An O atom (bonded to 4 Ga at 1.90 to 2.25 Å) in amorphous Ga-Zn oxide (Ga:Zn = 5:1) (defect-free, quenched sample 5) was studied in r2SCAN (remark: such values missed their lab check; a learned potential made the glass; the sign means little, as η is near 1), where its ¹⁷O C_Q equals -3.28 MHz and its η_Q equals 0.99. Within r²SCAN + transition-state theory with a kT/h prefactor, a regular Si-Si bond near the SiO2/relaxed Si0.5Ge0.5(001) interface (0.7 Å into the Si0.5Ge0.5 from interface 2, total charge +1, reaction: Si-H-Si → Si-Si + H on a nearby anion) (remark: one path at one site in one model; the products have a lower arrangement; not checked against measurements) is found to have a common logarithm of the zero-point-corrected back-reaction rate in s⁻¹ at 125 °C of -1.5 and a common logarithm of the zero-point-corrected back-reaction rate in s⁻¹ at 400 °C of 4.6. A surface Ti atom (bonded to 5 O, and to S of the adsorbate; 0.7 Å below the adsorbate-free surface's top heavy atom) beside intact adsorbed EtSH on clean anatase TiO2(101) surface (at a coverage of 0.86/nm²) was studied in HSE06 ΔSCF on r²SCAN+rVV10 geometries (remark: its lab check passed, but had no case like this; less sure for a transition metal in a compound), where its XPS chemical shift of Ti 2p3/2 from the substrate component equals -0.18 eV. The etch step (*O)3Si(CH3) + HF(g) → (*O)2SiF(CH3) + *OH (HF breaking the Si-O back bond) on α-cristobalite SiO2(101) with a surface Si-CH3 density of 4.9 nm⁻² (periodic slab with a lateral area of 1.63 nm²) was studied in r²SCAN+rVV10 (remark: the saddle covers only a later part of the step), where its ΔZPE‡ (relative to the adsorbed state) equals 0.04 eV and its transition-state ZPVE relative to that of the separated reactants equals 0.11 eV. Within rev-vdW-DF2, HI adsorbed on the Si-terminated TaSi2(10-12) surface precovered with 7.9 Si atoms/nm² (simulation cell of 1.53 nm² in the surface plane) is found to have an I–H bond distance in the adsorbate of 1.68 angstrom. Within RPBE on r²SCAN geometries, a lattice Sb atom given an initial recoil energy in AlSb (F-43m, cubic) (PKA coordinated by 4 Al, 144-atom supercell, 0 K, recoil direction [-0.2 -1 -0.57], 29° from the direction to a bonded neighbor, impact parameter 1.3 Å with the Al atom 2.3 Å ahead, single trajectory, PKA energy 17.2 eV) (remark: not checked against measurements) is found to have a max. PE over trajectory frames (perfect lattice taken as zero) of 12.64 eV. Within ωB97M-V/C-PCM//B3LYP-D4, the process CH3C(O)OOH + GeH(GeH3)(SiH3)2 → CH3COOH + Ge(OH)(GeH3)(SiH3)2 in the aqueous phase (purely implicit solvation in pure water, undissociated molecules at 1 M) (remark: checked against only a few measurements) is found to have a change in Gibbs energy on reaction at 25 °C of -338.3 kJ/mol. CH3CH adsorbed on Hf/N-terminated HfN(100) was studied in rev-vdW-DF2, where its shortest interfacial C–Hf bond, adsorbate C to surface Hf equals 2.33 angstrom, its C–H bond distance in the adsorbate equals 1.11 angstrom and its C–C bond distance in the adsorbate equals 1.53 angstrom. Within HSE06, a nearest-neighbor Be_C–O_C pair in C (Fd-3m, cubic) (charge -1, spin 1/2, about Cs symmetry, nucleus: C with 3 C at 1.48 to 1.49 Å, with the most spin) is found to have a ¹³C isotropic hyperfine parameter a_iso of 165 MHz, a dipolar ¹³C hyperfine coupling constant T (A∥ = a_iso + 2T) of 79.2 MHz, a local spin population from Voronoi analysis of 0.675 electrons, a net s-electron spin within the atom's projector augmented-wave sphere of 0.037 electrons and a site-projected net spin of p character (PAW sphere) of 0.433 electrons. Within HISS, a nearest-neighbor Sb_Si–Si_i pair in Si (net magnetization 1 μB (q = 0), 0 μB (q = -1)) (remark: it has rearranged away from the named sites; this method missed its lab check) is found to have a (0/-) defect level above the top of the valence band of 1.06 eV and a (0/-) defect level below the bottom of the conduction band of 0.36 eV. Within rev-vdW-DF2, the surface step H2* + F* → HF* + H* on the mixed Al/Rh-terminated RhAl(110) surface carrying 9.9 preadsorbed F per nm² (simulation cell of 1.01 nm² in the surface plane) (remark: this method missed its lab check on clean surfaces' barriers; the surface itself rearranges; it may split as it lands; the layer rearranges into a lower form than its reference; the layer has a lower arrangement that the search missed; the barrier may be too high, as the path starts above the reactants' lowest state; the search may have missed a lower arrangement of the layer; may include a further rebuilding of the surface; only an estimate, as no saddle converged) is found to have an E_act vs. separately adsorbed reactants of 1.26 eV. An O atom (bonded to 2 In and 2 Zn; 2.72 Å from the defect) at two interstitial H from a split H2 (charge 0; as one H on metal and a hydroxyl; the metals nearest to either H are Zn at 1.6 Å, Zn at 2.4 Å, Zn at 2.4 Å, Zn at 2.5 Å and In at 2.6 Å) in amorphous In-Zn oxide (In:Zn = 1:2) was studied in r2SCAN (remark: such values missed their lab check; a learned potential made the glass), where its ¹⁷O C_Q equals 2.68 MHz and its η_Q equals 0.49. Within HSE06 ΔSCF on r²SCAN geometries, a nearest-neighbor B_Ga–Ca_Ga pair in GaN (charge -1, atom: B with 3 N at 1.46 to 1.56 Å, part of the defect) (remark: such values missed their lab check, which had only other elements) is found to have a B 1s core-level binding energy shift relative to substitutional B on the Ga site in charge state 0 of -0.67 eV. SiH2I adsorbed on Si-terminated MnP-type RhSi(011) (axes b < a < c) precovered with 20.2 Rh per nm² (1.58 nm² cell) was studied in optB88-vdW//rev-vdW-DF2 (remark: the same calculation in rev-vdW-DF2 missed its lab check on clean surfaces; an adsorbed state may be short-lived), where its ΔE_f (vs. SiH4(g), HI(g), H2(g)) equals -3.74 eV and its change in adsorption energy relative to the clean surface (positive = weaker binding) equals -1.51 eV. Within ωB97X-D3(BJ), the transition state of the gas-phase ligand exchange Mo(CH3)Cl4 + Al(CH3)3 → Mo(CH3)2Cl3 + Al(CH3)2Cl (doublet path, step 2 of 2) is found to have an Al-Cl internuclear distance for the bond formed in going from reactants to products of 2.13 angstrom and a Mayer bond order (MBO) of the Al–Cl bond created during the reaction of 1.05. Within transition-state theory with Eckart tunneling on PW6B95-D3(BJ)//ωB97X-D3(BJ), the gas-phase abstraction RhH(CO)4 + CF3 → Rh(CO)4 + CHF3 (remark: not checked against measurements; overstated, as the saddle lies below the reactants) is found to have a log10(k_∞/cm³ molecule⁻¹ s⁻¹) at 100 °C of -13.5, a log10(k_∞/cm³ molecule⁻¹ s⁻¹) at 200 °C of -13.7, a log10(k_∞/cm³ molecule⁻¹ s⁻¹) at 300 °C of -13.7 and a log10(k_∞/cm³ molecule⁻¹ s⁻¹) at 400 °C of -13.8. Within PW6B95-D3(BJ)//ωB97X-D3(BJ), the gas-phase formation of SiCl3SCH3 and H2 from SiHCl3 and CH3SH by protonolysis is found to have a H(products) − H(reactants) at 298 K of -53.2 kJ/mol. Within r²SCAN+rVV10 on r²SCAN geometries, an added La atom in a-Al3O3N (defect charge +2, E_F at mid-gap, mean over cells (lowest-energy site in each)) (remark: not checked against measurements; a learned potential made the glass; charge or spin leaves the guest in some cells) is found to have an insertion energy relative to bulk La of -1.41 eV and a solution energy relative to a free lanthanum atom of -5.63 eV. Within transition-state theory on PBE0-D3(BJ) on r²SCAN+rVV10 geometries, one H2O molecule in amorphous LaAlO3 (remark: not checked against measurements; a learned potential made the glass; may hold only below about 10^-5 Pa; for the intact gas, which may also react with the glass; may be too low, as a cell with no path isn't counted; uncertain by an order of magnitude or more; a real film may be far more permeable; in some cells the gas reacts beyond the saddle, or one of the path's saddles is unconfirmed, so the barrier may be too low, or a lower path may be missing) is found to have a log10 of the permeability in mol/(m s Pa) at 25 °C, dilute gas, median from one cell of -43.7. Within HSE06, interstitial Mo in 4H-SiC (P63mc) (4H polytype, charge +1, spin 1/2, about C3v symmetry, nucleus: Si with 4 C at 1.86 to 1.89 Å, 4.91 Å from the atom with the most spin, mean of 3 alike) is found to have a local spin population from Voronoi analysis of 0.002 electrons and a site-projected net spin of p character (PAW sphere) of 0.001 electrons. A Si atom (in C3H9Si; bonded to 3 C, and to 3 Ta of the surface) of reacted SiMe3Cl (split into C3H9Si (on Ta) and Cl (on Ta)) on adsorbate-free Ta(110) (at a coverage of 0.81/nm²) was studied in r²SCAN ΔSCF on r²SCAN+rVV10 geometries (remark: not checked against measurements; other products may be lower), where its work-function-corrected Si 2p3/2 BE shift (adsorbate-free surface Φ added) relative to Si bonded to 3 C and Cl in gas-phase TMSCl equals -2.26 eV, its initial-state part of the Si 2p3/2 shift (relative to Si bonded to 3 C and Cl in gaseous SiMe3Cl, after adding the adsorbate-free surface's work function) equals 0.54 eV and its final-state (screening) part of the Si 2p3/2 shift (relative to Si bonded to 3 C and Cl in gaseous SiMe3Cl, after adding the adsorbate-free surface's work function) equals -2.80 eV. An O atom (bonded to 1 H at 0.98 Å, 1 Si at 1.67 Å and 1 Hf at 2.39 Å; bonded to the added H; 0.8 Å into the amorphous SiO2 from the interface) at interstitial H (charge +1; 1.7 Å into the amorphous SiO2 from the interface) in a stack of interface model of monoclinic HfO2(001) on a-SiO2 was studied in r²SCAN ΔSCF on HSE06 geometries (remark: atoms' shifts narrowly missed their lab check; one small model of the interface), where its ΔE_B(O 1s) relative to the same atom in the defect-free system equals 3.16 eV. Within transition-state theory on RPBE//r²SCAN+rVV10, the ligand transfer F* + Hacac → acac* + HF, which hands acac to a top Ga atom (originally bonded to 5 F) on amorphous GaF3 (a-GaF3) (lateral cell area of 1.39 nm²) (remark: r2SCAN+rVV10 missed its lab check on barriers; a lower path may exist; one site of one small amorphous model; the products lie above the transition state) is found to have a log10 of the surface reaction rate constant in s⁻¹ at 150 °C, from the adsorbed state of 4.9, a log10 of the surface reaction rate constant in s⁻¹ at 250 °C, from the adsorbed state of 6.5 and a log10 of the surface reaction rate constant in s⁻¹ at 350 °C, from the adsorbed state of 7.5. A nearest-neighbor Si_Hf–W_Hf pair in ordered Hf0.5Zr0.5O2 (Pc, monoclinic) (polar orthorhombic phase, Hf and Zr in alternate (001) planes, charge 0, spin 1, about C1 symmetry, nucleus: W with 7 O at 1.97 to 2.37 Å, part of the defect and with the most spin) was studied in DD-PBE0 on HSE06 geometries (remark: transition-metal guests' couplings missed their lab check; much of the isotropic part may be the PAW potential's error; the PAW potential made test molecules' isotropic parts too large; the orbital term is left out, and may be large; the isotropic part lacks core polarization), where its ¹⁸³W isotropic hyperfine coupling constant equals -189 MHz.